Compound; Space group; Case; Theory; Remark; Result
the reaction SiFN(CH3)2* → N(CH3)2* + SiF* on Si-terminated NbSi2(10-12); -; -; optB88-vdW//rev-vdW-DF2; not checked against measurements; ΔE_rxn (species adsorbed separately) -0.34 eV
ZrN; Fm-3m, cubic; in shear on (001) along [110], other stresses relaxed; r²SCAN; -; "normal strain εn across the shear plane at γ = 1.4% 0.0 %; normal strain εn across the shear plane at γ = 3.5% 0.0 %; normal strain εn across the shear plane at γ = 7% 0.0 %; normal strain εn across the shear plane at γ = 10.5% 0.2 %; normal strain εn across the shear plane at γ = 14% 0.4 %; normal strain εn across the shear plane at γ = 17.5% 0.8 %"
extra Ca atom in amorphous fluorosilicate glass (SiOF) with 7% F; -; charge +2, mean over cells; HSE06 on r2SCAN geometries; "not checked against measurements; the glass is a bond-switching model"; diffusion barrier for 10 Å of travel starting at the global-minimum site 0.93 eV
C54 TiSi2; Fddd, orthorhombic; Ti antisite on the Si site (TiSi); RPBE; not checked against measurements; "lowest eigenvalue of the elastic dipole tensor (positive for lattice expansion) 1.2 eV; intermediate eigenvalue of the elastic dipole tensor (positive for lattice expansion) 4.0 eV; elastic dipole tensor, max. principal value (> 0 for expansion) 11.7 eV"
Cl on the Rh site at the coincidence interface between RhAl(110) and O-terminated α-quartz SiO2(0001); -; one solute atom per 1.25 nm², matched at 10:6 surface cells, rotated by 0°, SiO2 strained by 0.9% and -1.1%; PBEsol; "not checked against measurements; an idealized interface, with no sites tried inside the SiO2; the partner has distorted; the solute relaxes over 1 Å off that site"; E_seg at the most stable segregation site, relative to a substitutional site in bulk RhAl (negative if bound) -5.69 eV
bare (110) facet of IrO2; -; etch step CH3Cl(g) → CH3 (on 1 Ir) + Cl (on 1 Ir) (CH3Cl breaking its C-Cl bond), 1.20 nm² cell; RPBE//r2SCAN+rVV10; not checked against measurements; adsorption energy before reaction (negative if bound) -0.58 eV
amorphous form of InGaZnO4; -; In atom (bonded to 5 O at 2.04 to 2.33 Å), defect-free, quenched sample 3; HSE06 on r2SCAN geometries; "such values missed their lab check, which had only other elements; a learned potential made the glass; the sign means little, as η is near 1"; ¹¹⁵In NMR quadrupolar coupling parameter C_Q 247 MHz
Si0.5Ge0.5(100)-(2×1), with one H on each dimer atom, then modified (added HF: 4.9 per nm²); -; recoil ejection of F from the surface, kick along the outward normal to the F atom, which has 1 F-Si bond to the surface and is outermost, 1.22 nm² cell at 0 K; r²SCAN; not checked against measurements; neutral F removal energy at frozen geometry 6.74 eV
Be substituting for Al at the 180° domain wall on (10-10) in wurtzite AlN; -; the zigzag inversion boundary IDB*, charge -1, one defect per 93 Å² of wall, wall moving held flat; HSE06 on r2SCAN+rVV10 geometries; "not checked against measurements; uncorrected for its images' field, which can attract the wall"; "activation energy for the domain wall to step through the defect (easier direction) 2.735 eV; energy barrier for the domain wall to step through the defect in the harder direction 2.927 eV; Ea for domain-wall motion past the defect (overall, easy direction) 3.227 eV; maximum cumulative energy rise as the domain wall passes the defect, harder direction 3.227 eV"
4H-SiC; -; substitutional Pt impurity at the Si site (PtSi), on the hexagonal site of Si, net spin 2 μB at charge 0 and 3 μB at charge -1; r²SCAN; "the spin is unsure; such barriers missed their lab check, and real ones can be far lower"; "Eb,n (classical, CC diagram, q = 0 before capture) 0.71 eV; electron capture barrier from Marcus theory (initial charge state 0) 0.84 eV; Marcus barrier for hole capture in charge state -1 1.16 eV"
rearranged configuration of the OH-covered amorphous Al2O3 surface after exchange of 1.8 OH groups per nm² for F; -; reaction OH(surface) + HF(g) → F(surface) + H2O(g), 1.11 nm² cell; HSE06//r2SCAN+rVV10; "not checked against measurements; one patch of a glass that a learned potential made"; "mean reaction energy between zero coverage and this coverage -0.53 eV; coverage-averaged reaction energy, 0.9 nm⁻² → this coverage -0.45 eV"
Co(cyclo[C(CHCH3)CHCHCHCH])(EtCp) adsorbed on Si-terminated CoSi2(111); -; -; rev-vdW-DF2; this method missed its lab check; formation energy with Co(s), CH4(g) and H2(g) as reference states 13.05 eV